DFT results

formula	functional	result
CH2CCHC adsorbed on the Al-terminated Ni2Al3(10-11) surface	rev-vdW-DF2	nearest-neighbour C_ads–Al_surf distance 1.97 Å; longest C-C bond length in the adsorbate 1.51 Å; internal C-H bond length of the adsorbate 1.10 Å
CNH2 on the Al-terminated (110) surface of D0₂₃ ZrAl3	rev-vdW-DF2	nearest-neighbour C_ads–Al_surf distance 1.98 Å; internal C-N bond length of the adsorbate 1.33 Å; internal N-H bond length of the adsorbate 1.02 Å